When gaseous CoCp(CO)(N2) (name: carbonyl(cyclopentadienyl)(dinitrogen)cobalt) is calculated with ωB97M-V//ωB97X-D3(BJ) (remark: spin-contaminated), the Co-centred 3d character of the orbital holding the additional electron in the fragmented anion is 66 %, the Co-centred 4s character of the orbital holding the additional electron in the fragmented anion is 22 %, the C-centred 2p character of the orbital holding the additional electron in the fragmented anion is 6 % and the RMS orbital radius r_rms of the additional electron in the fragmented negative ion is 1.4 Å.